When O6 Sr2 Ti1 Zr1 in P4/mmm, #123 (keeping the Sr2HfZrO6 lattice) is calculated with DFT (PBE) (remark: doubtful), the directionally averaged hole effective mass (harmonic mean) is 1.528 m0.
We ran PET-OMat-S (machine-learned potential) on C1 O1 Ti1 Zn1 in R3m, #160 (ε_biax = +1.5% in the (10-10) plane) and found that its atomic volume is 13.0 A^3/atom.
When C2 Ge1 Si11 in R3m, #160 (ε_biax = +1.2% in the (0001) plane) is calculated with DFT (PBEsol), the DOS within ~0.4 eV of E_F is 0.108 states/eV per atom, the elastic strain energy is 2.882 meV atom⁻¹ and the average in-plane stress (σ_xx + σ_yy)/2 (tensile > 0) is 2.240 GPa.
We ran DFT (PBEsol) on Nb1 O6 Sr2 W1 in P4/m, #83 (under 12 GPa) and found that its atomic volume is 12.0 A^3/atom.
When Al1 O4 Sc1 Zn1 in R3m, #160 is calculated with DFT (PBEsol), the a-axis lattice constant is 3.211 Å, the lattice constant c is 25.20 Å, the density is 4.457 g/cm^3 and the average nearest-neighbor distance ⟨d_NN⟩ is 1.922 Å.
We ran DFT (PBE) on a two-dimensional crystal of gallium mononitride and found that its average nearest-neighbor distance ⟨d_NN⟩ is 1.854 Å, its z_max − z_min of the atomic positions is 0.000 Å, its a-axis lattice constant is 3.211 Å and its average of the 3 shortest interatomic distances from the Ga site is 1.854 Å.
When yttrium monoaluminate in R32, #155 (-1.2% [1-100] uniaxial strain) is calculated with DFT (PBEsol) (remark: doubtful), the directionally averaged hole effective mass (harmonic mean) is 1.660 m0.
We ran GFN1-xTB (tight binding) on B3AlN2P2 in P3m1 and found that its atomic volume is 10.5 A^3/atom.